Computed values

Calculations on Ag9Au17Bi (Imm2) with DFT-PBEsol yield a modulus of rigidity of 32 GPa and a Young's modulus of 91 GPa.

Calculations on Ti₂Ta₄C₅ (C2/m) with DFT-r2SCAN yield a modulus of rigidity of 182 GPa and a Young's modulus of 444 GPa.

Calculations on CeIn₅(BO₃)₆ (P-3) with DFT-r2SCAN yield a modulus of rigidity of 67 GPa and a Young's modulus of 176 GPa.

Calculations on Sr₂₉Ac₂O₃₂ (C2/m) with DFT-r2SCAN yield a modulus of rigidity of 55 GPa and a Young's modulus of 137 GPa.

Calculations on La₃Ga₂Se₇ (P2₁) with r²SCAN+rVV10 yield a modulus of rigidity of 23 GPa and a Young's modulus of 61 GPa.

Calculations on PbFCl-type BiOBr with DFT (LDA) yield a modulus of rigidity of 29 GPa and a Young's modulus of 71 GPa.

With DFT-r2SCAN, we obtain for ScPdSn (F-43m) a modulus of rigidity of 34 GPa and a Young's modulus of 91 GPa.

With r²SCAN+U, we obtain for ZnV₇O₁₇ (P-1) a modulus of rigidity of 26 GPa and a Young's modulus of 66 GPa.

With DFT-r2SCAN, we obtain for Zr₂AlN (Pmmn) a modulus of rigidity of 100 GPa and a Young's modulus of 248 GPa.

Calculations on LiCa₃YMg₃S₈ (R-3m) with DFT-PBEsol yield a modulus of rigidity of 41 GPa and a Young's modulus of 102 GPa.

Calculations on AlF₃ (R-3) with DFT-r2SCAN yield a modulus of rigidity of 25 GPa and a Young's modulus of 61 GPa.

Calculations on SrCa2Al2N4 (Pnna) with DFT-r2SCAN yield a modulus of rigidity of 55 GPa and a Young's modulus of 140 GPa.

Calculations on Mg₈Hg₃TcTe₁₂ (P1) with r²SCAN+rVV10 yield a modulus of rigidity of 12 GPa and a Young's modulus of 33 GPa.

With r²SCAN+rVV10, we obtain for ordered SrMg₀.₅Hg₀.₅PF (P-4m2) a modulus of rigidity of 35 GPa and a Young's modulus of 87 GPa.

With DFT-r2SCAN, we obtain for MnGa (Pnma) a modulus of rigidity of 52 GPa and a Young's modulus of 129 GPa.

Calculations on Os₂MnSi (Fm-3m) with DFT-r2SCAN yield a modulus of rigidity of 158 GPa and a Young's modulus of 402 GPa.